At the PET-OMat-S (machine-learned potential) level, the Ti-Pd-Al compound TiPdAl (P6$_3$/mmc, hexagonal) shows a volume of 15.5 Å³/atom.